{"compound": "MoPdNi2Ge2", "space_group": "P4mm", "system": "-1.5% uniaxial strain along [001]", "method": "PBEsol", "V/N [Å³ per atom]": 13}
{"compound": "hcp Ru", "space_group": "P6_3/mmc, No. 194", "system": "-3% [11-20] uniaxial strain", "experiment": "unstrained Ru (cph, P63/mmc): density = 12.45 g/cm³ (293 K); unstrained Ru (hexagonal, P63/mmc): a = 2.706, c = 4.281 Å", "method": "r2SCAN", "cell parameter a [angstrom]": 2.697, "lattice constant c [angstrom]": 4.295, "volumetric mass density [g/cm³]": 12.65, "average distance from each atom to its closest neighbor [angstrom]": 2.620, "d_min(Ru–first shell) [angstrom]": 2.620, "maximum distance from Ru to its first-shell neighbors [angstrom]": 2.697}
{"compound": "Cs6Ag3AuI2", "space_group": "I4mm", "method": "r2SCAN", "electron effective mass [m_e]": 0.36}
{"compound": "TaNbP2", "space_group": "Pmm2", "method": "r2SCAN", "density of states within about 0.2 eV of the Fermi energy [states/eV per atom]": 0.096}
{"compound": "KNa2Sb", "space_group": "Fm-3m, No. 225", "system": "-1.6% (001) biaxial strain", "method": "LDA", "V/N [Å³ per atom]": 26}
{"compound": "YZnPO", "space_group": "R-3m, No. 166", "method": "DD-RSH-CAM", "calculated lowest direct band-gap energy E_dir [eV]": 2.347}
{"compound": "GeSi11", "space_group": "Pmm2, No. 25", "method": "GFN1-xTB (tight binding)", "electron effective mass [m_e]": 0.37}
{"compound": "Au2Sb", "space_group": "Fm-3m, No. 225", "method": "RPA@r²SCAN", "ΔE_f [eV per atom]": 0.2}
{"compound": "Ta3W2Nb", "space_group": "Cmm2", "method": "PBEsol", "aggregate compressional wave velocity V_P [km/s]": 4.553, "polycrystalline shear wave velocity [km/s]": 2.222, "Debye temperature derived from elastic moduli [K]": 289.7}
{"compound": "Sc2SbSe", "space_group": "P4/mmm, No. 123", "method": "PBEsol", "V/N [Å³ per atom]": 22}
{"compound": "Au4O3", "space_group": "I41/amd", "method": "r²SCAN+D3(BJ)-ATM", "ΔE_f [eV per atom]": 0.1}
{"compound": "SrAuAs", "space_group": "P-6m2, No. 187", "method": "SCAN", "density of states within about 0.2 eV of the Fermi energy [states/eV per atom]": 0.090}
{"compound": "AlB4N5", "space_group": "I-4m2, No. 119", "system": "(001)-plane biaxial strain: -2.25%, cell clamped out of plane", "method": "PBEsol", "lowest q = 0 optical phonon frequency ν_opt (minus sign if imaginary) [cm-1]": 235.2, "average high-frequency dielectric constant": 4.761, "zero-frequency electronic refractive index (directional average)": 2.182, "Δn (n_e − n_o)": 0.029}
{"compound": "HfTi2InC", "space_group": "P4/mmm, No. 123", "method": "vdW-DF2", "density of states within about 0.4 eV of the Fermi energy [states/eV per atom]": 0.827}
{"compound": "Ga3AlP3N", "space_group": "Pmm2, No. 25", "method": "PET-OMat-S (machine-learned potential)", "lowest q = 0 optical phonon frequency ν_opt (minus sign if imaginary) [cm-1]": 91.63}
{"compound": "InGaBP3", "space_group": "P3m1, No. 156", "method": "MN15", "calculated band gap E_g [eV]": 2.5}
{"compound": "PtPdNi4", "space_group": "F-43m, No. 216", "method": "HSE06", "ΔE_f [eV per atom]": 0.0}
{"compound": "Be2CuScTe4", "space_group": "I-42m, No. 121", "method": "GAM", "average high-frequency dielectric constant": 9.152, "zero-frequency electronic refractive index (directional average)": 3.025}
{"compound": "La2Ni4AsPN2", "space_group": "Amm2", "method": "PBEsol+DMFT", "largest long-lived d-shell local moment in the paramagnetic state [μB]": 0.115, "maximum instantaneous local moment of a d shell [μB]": 1.060, "quasiparticle mass renormalisation": 1.390}
{"compound": "BeZn3Se4", "space_group": "P3m1, No. 156", "method": "MGGAC", "calculated lowest direct band-gap energy E_dir [eV]": 3.178}
{"compound": "CaAuAgGe2", "space_group": "F222", "method": "HSE06", "V/N [Å³ per atom]": 20}
{"compound": "SrSnP", "space_group": "P4/nmm", "method": "r²SCAN+rVV10", "ΔE_f [eV per atom]": -0.9}
{"compound": "BaCuAlSi2", "space_group": "I-4m2, No. 119", "system": "+1.6% [001] uniaxial strain, lateral dimensions fixed", "method": "r²SCAN+SOC", "density of states within about 0.2 eV of the Fermi energy [states/eV per atom]": 0.215, "E_strain [meV/atom]": 2.020, "uniaxial stress (+ tensile, − compressive) [GPa]": 1.905}
{"compound": "MgZn2SSe2", "space_group": "P3m1, No. 156", "system": "constrained to the MgCd2SSe2 lattice", "method": "PBEsol", "calculated band gap E_g [eV]": 0.3}